Formula  Case  Theory  Remark  Result
formation of Co(SiClF2)Cl from CoCl2 and SiF2 via gas-phase insertion  -  r2SCAN-D4//ωB97X-D3(BJ)  the same calculation in ωB97M-V missed its lab check on transition metals' reaction enthalpies; a ground state's spin is unsure  enthalpy change of the reaction at 298 K -101.4 kJ mol⁻¹
the gas-phase protolysis Ru(MeCp)2 + CH3OH → Ru(CH3O)(MeCp) + MeCpH  MeCpH: 1-methylcyclopentadiene  r2SCAN-D4//ωB97X-D3(BJ)  the same calculation in ωB97M-V missed its lab check on transition metals' reaction enthalpies  enthalpy change of the reaction at 298 K 234.8 kJ mol⁻¹
MoO2Br2 + HCOOH → MoO(HCOO)(OH)Br2 (addition, gas phase)  -  CCSD(T)//ωB97X-D3(BJ)  not checked against measurements  enthalpy change of the reaction at 298 K 15.1 kJ mol⁻¹
gas-phase ligand exchange Cu(iPr-amd) + SiH2Cl2 → CuH + SiHCl2N(C(CH3)(NCH(CH3)2))(CH(CH3)2)  iPr-amd: N,N'-diisopropylacetamidinate  ωB97M-V//ωB97X-D3(BJ)  not checked against measurements  enthalpy change of the reaction at 298 K -33.3 kJ mol⁻¹; Gibbs free energy of reaction at 100 °C and 1 bar -19.4 kJ mol⁻¹; Gibbs free energy of reaction at 200 °C and 1 bar -15.8 kJ mol⁻¹; Gibbs free energy of reaction at 300 °C and 1 bar -12.3 kJ mol⁻¹; Gibbs free energy of reaction at 400 °C and 1 bar -8.9 kJ mol⁻¹
gas-phase oxidative-addition pathway from NiCl2 + CH3OH to NiH(CH3O)Cl2  -  r2SCAN-D4//ωB97X-D3(BJ)  the same calculation in ωB97M-V missed its lab check on transition metals' reaction enthalpies; a species has a lower, rearranged form; a species is a high-lying triplet, not what would really form  enthalpy change of the reaction at 298 K 159.3 kJ mol⁻¹
vapor-phase conversion of InF3 to In(CH3N(CH3)NH)F2 by protonolysis with (CH3)2NNH2 (byproduct HF)  -  PW6B95-D3(BJ)//ωB97X-D3(BJ)  -  enthalpy change of the reaction at 298 K 5.5 kJ mol⁻¹
the gas-phase protolysis Ru(NH2)F4 + NH3 → Ru(NH2)2F3 + HF  -  ωB97M-V//ωB97X-D3(BJ)  this method missed its lab check on transition metals' reaction enthalpies  enthalpy change of the reaction at 298 K -61.7 kJ mol⁻¹; Gibbs free energy of reaction at 100 °C and 1 bar -57.0 kJ mol⁻¹; Gibbs free energy of reaction at 200 °C and 1 bar -56.0 kJ mol⁻¹; Gibbs free energy of reaction at 300 °C and 1 bar -55.2 kJ mol⁻¹; Gibbs free energy of reaction at 400 °C and 1 bar -54.6 kJ mol⁻¹
gas-phase insertion MoCp2Cl2 + SiF2 → Mo(SiClF2)Cp2Cl  -  PW6B95-D3(BJ)//ωB97X-D3(BJ)  the same calculation in ωB97M-V missed its lab check on transition metals' reaction enthalpies  enthalpy change of the reaction at 298 K -255.7 kJ mol⁻¹